When the (100) face of InPtRhHf (I-4m2) (8.4-Å-thick slab) is calculated with LDA, the work function is 4.26 eV.